Q: What does DFT-LDA give for CuPSSi (R3m)?
A: The formation energy is -0.42 eV per atom.

Q: What does DFT-LDA give for B2Cr2Pd (Immm) (remark: not the ground state; doubtful)?
A: The density of states within about 0.2 eV of the Fermi level is 0.688 states/eV per atom.

Task: estimate the HSE03 result for Al5Co4Mo (P4/mmm) (under biaxial strain of -2.4% in the (001) plane) (remark: doubtful).
Answer: energy relative to the unstrained cell 9.574 meV/atom

Q: What does GGA-PBEsol give for Cl6CuNiRb2 (P-3m1) (remark: doubtful)?
A: The formation energy is -1.18 eV per atom.